{"compound": "Pb2SnNb3O9", "space_group": "P-3m1", "method": "GGA-PBEsol", "volume [Å^3/atom]": 13.1}
{"compound": "alumotantite (AlTaO₄)", "method": "PW91", "calculated Eg [eV]": 3.39}
{"compound": "ordered Na₀.₅Li₀.₅S", "space_group": "P6₃/mmc, hexagonal", "system": "+1.5% equibiaxial strain in (0001)", "method": "PET-OMAD-S (machine-learned potential)", "strain energy [meV atom⁻¹]": 1.845, "⟨σ∥⟩ (tension positive) [GPa]": 1.017}
{"compound": "fluorite-type PtAl₂", "space_group": "Fm3̄m, cubic", "method": "GGA-PBEsol", "remark": "without LO-TO splitting", "highest optical phonon frequency at Γ [cm-1]": 304}